Computed values

Calculations on Sc$_3$IrO in R$\bar{3}$c, no. 167 with r²SCAN yield an a-axis lattice constant of 6.135 Å, a c of 14.90 Å, a calculated density of 7.037 g cm⁻³ and an average nearest-neighbor distance of 2.290 Å.

Calculations on AlInBi$_4$Se$_8$ in P2/m, no. 10 with r²SCAN yield an a-axis lattice constant of 7.572 Å, a length of lattice vector b of 3.853 Å, a c of 13.24 Å, a calculated density of 6.923 g cm⁻³, an average nearest-neighbor distance of 2.709 Å and an angle between the a and c axes of the conventional cell of 91.71 °.